We ran RPBE on the SmCo₂Ni₂Sb (010) surface [Cmmm, No. 65] and found that its adsorption energy of whole CO in RPBE is -1.51 eV.